Q: What does r²SCAN give for KNaSeO4 (I-4)?
A: The nearest neighbours (Se–O) is 1.65 Å, the nearest neighbours (Na–O) is 2.27 Å and the nearest neighbours (K–O) is 2.71 Å.

Q: What does r²SCAN give for TiCuAuZn (F-43m)?
A: The volume is 14.7 Å³ per atom.

Task: estimate the r²SCAN result for OPSmZn (R-3m).
Answer: electron density of states mass 2.7 m_e, effective density of conduction states at 300 K 1.1e+20 per cm³, distance to the next conduction band 0.88 eV, hole mass 0.48 m_e, hole density of states mass 1.3 m_e and effective density of valence states at 300 K 3.6e+19 per cm³

Task: estimate the r2SCAN shifted to the HSE06 gap result for BaCFO3Rb (P-6m2).
Answer: refractive index at 589 nm (across c) 1.57 and refractive index at 589 nm (along c) 1.48

Q: What does r²SCAN give for Co3B (I-4)?
A: The resistivity times mean free path along worst axis is 16.9 ×10⁻¹⁶ Ω m² and the spin polarisation of current is 82 %.

Measurements on VI2 (P-3m1) find a density of 5.26 g/cm³ and a bulk modulus of 27.4 GPa.
Task: estimate the r2SCAN+U+rVV10 result for CdI2-type vanadium diiodide.
Answer: shear modulus 12.2 GPa, Young's modulus 30.6 GPa, Poisson ratio 0.25, density 5.18 g/cm³, hydrostatic bulk modulus 18.2 GPa and universal anisotropy index 2.5

Task: estimate the r²SCAN result for Al12Mg16S (R3m).
Answer: nearest neighbours (Mg–S) 2.52 Å, nearest neighbours (Al–Al) 2.65 Å, nearest neighbours (Mg–Al) 2.85 Å and nearest neighbours (Mg–Mg) 2.99 Å

Q: What does r²SCAN give for NdCo9Si2 (I41/amd)?
A: The volume is 12.5 Å³ per atom.

Q: What does r²SCAN give for Mg5In2Ga2 (Cmce)?
A: The width of hyperbolic range is 0.00 eV and the mean interband ε2 from 800 to 2500 nm is 72.

Task: estimate the HSE result for ClCs2HfI5 (I4mm).
Answer: calculated least direct gap 3.00 eV, calculated band gap with spin-orbit coupling 2.70 eV and calculated least direct gap with spin-orbit coupling 2.70 eV

Task: estimate the r2SCAN+rVV10 result for Ce3S8Tl4Y (R-3m).
Answer: electron mass (in the ab plane) 6.2 m_e and electron mass (along c) 4.8 m_e

Q: What does r²SCAN give for Pd6SiZn (I4/mmm)?
A: The interband ε2 (3 eV) is 10 and the interband ε2 (5 eV) is 5.2.